{"formula": "a-InGaZnO4 obtained at a quenching rate of 3 K ps⁻¹", "case": "In atom (bonded to 6 O at 2.12 to 2.49 Å), defect-free, quenched sample 1", "xc": "HSE06 on r2SCAN geometries", "remark": "such values missed their lab check, which had only other elements; a learned potential made the glass", "¹¹⁵In quadrupole coupling C_Q (eQV_zz/h) [MHz]": -203}